{"compound": "Np2LiK2S6", "space_group": "No. 12", "method": "r²SCAN+rVV10", "first-neighbor distance r(Np–S) [Å]": 2.63, "first-neighbor distance r(Li–S) [Å]": 2.75, "first-neighbor distance r(K–S) [Å]": 3.16}
{"compound": "AlCu5Zr2", "space_group": "No. 55", "method": "r2SCAN", "first-neighbor distance r(Cu–Al) [Å]": 2.39, "smallest copper–copper separation d_min [Å]": 2.48, "first-neighbor distance r(Zr–Cu) [Å]": 2.65}
{"compound": "Ru2ErGe2", "space_group": "No. 139", "method": "r2SCAN", "first-neighbor distance r(Ru–Ge) [Å]": 2.41, "first-neighbor distance r(Er–Ru) [Å]": 3.22}
{"compound": "Pb3NiLu5", "space_group": "No. 193", "method": "r2SCAN", "first-neighbor distance r(Lu–Ni) [Å]": 2.67, "first-neighbor distance r(Lu–Pb) [Å]": 3.11}
{"compound": "empressite (AgTe)", "method": "r²SCAN+rVV10", "first-neighbor distance r(Ag–Te) [Å]": 2.80}
{"compound": "AlZnZr3", "space_group": "No. 63", "method": "r2SCAN", "first-neighbor distance r(Zr–Al) [Å]": 2.92, "first-neighbor distance r(Zr–Zn) [Å]": 2.92}
{"compound": "Ag3CoC6N6", "space_group": "No. 162", "method": "r2SCAN", "first-neighbor distance r(C–N) [Å]": 1.16, "first-neighbor distance r(Co–C) [Å]": 1.87, "first-neighbor distance r(Ag–N) [Å]": 2.03}
{"compound": "RaUP2O8", "space_group": "No. 15", "method": "r²SCAN+U", "first-neighbor distance r(P–O) [Å]": 1.54, "first-neighbor distance r(U–O) [Å]": 2.34, "first-neighbor distance r(Ra–O) [Å]": 2.85}